With r2SCAN+SOC, we obtain for rhombohedral TlV(SO₄)₂ [R3̄, rhombohedral] a magnetocrystalline anisotropy constant of -0.11 MJ/m³ and a MAE of -0.11 meV per magnetic atom.

Calculations on the 197Au Mössbauer spectrum of orthorhombic Hf₃AuC [Cmcm, orthorhombic] with DFT-r2SCAN yield a QS(Au) of 3.63 mm/s, a gold electric field gradient (Vzz) of 32.5 ×10²¹ V/m² and an asymmetry parameter η of the Au EFG tensor of 0.58.

With r2SCAN+SOC, we obtain for ZnV2Se4 [I41/amd] a magnetocrystalline anisotropy constant of -0.77 MJ/m³ and a MAE of -0.36 meV per magnetic atom.

Calculations on interstitial hydrogen adjacent to germanium-site phosphorus in α-quartz GeO₂ [P3₁21, trigonal] with DFT-HSE06 (remark: shallow levels aren't counted) yield a highest stable charge state q_max of 2 e.

With r2SCAN+rVV10, we obtain for the 193Ir Mössbauer spectrum of monoclinic SrIrSb [C2/m, monoclinic] a QS(Ir) of 4.59 mm/s, an iridium electric field gradient (Vzz) of 28.0 ×10²¹ V/m² and an asymmetry parameter η of the Ir EFG tensor of 0.63.

With DFT-r2SCAN, we obtain for tetragonal RuPtAl₂ [P4/mmm, tetragonal] a ruthenium electric field gradient (Vzz) of 0.83 ×10²¹ V/m², an absolute value of the nuclear quadrupole coupling constant of ruthenium of 9.26 MHz, a Ru NQR frequency ν_NQR (highest line) of 2.78 MHz, a platinum electric field gradient (Vzz) of 21.5 ×10²¹ V/m² and an asymmetry parameter η of the Pt EFG tensor of 0.00.

With r2SCAN+SOC, we obtain for orthorhombic BaMnO₂Se [Cmcm, orthorhombic] a magnetocrystalline anisotropy constant of 0.19 MJ/m³ and a MAE of 0.12 meV per magnetic atom.

With DFT-r2SCAN, we obtain for monoclinic Cu₂ZnSnSe₃S [Cm, monoclinic] a Cu root mean square displacement (1D RMSD) at 298 K of 0.131 Å, a Zn root mean square displacement (1D RMSD) at 298 K of 0.114 Å, a Sn root mean square displacement (1D RMSD) at 298 K of 0.096 Å, a Se root mean square displacement (1D RMSD) at 298 K of 0.100 Å and a S root mean square displacement (1D RMSD) at 298 K of 0.100 Å.